Simulation summary

| formula | symmetry | system | functional | static dielectric constant | expt. |
|---|---|---|---|---|---|
| C | Fd-3m | +1.12% shear strain between [001] and [110] | N12 | 6 | unstrained C (diamond, Fd-3m): static permittivity = 5.7 (dc) |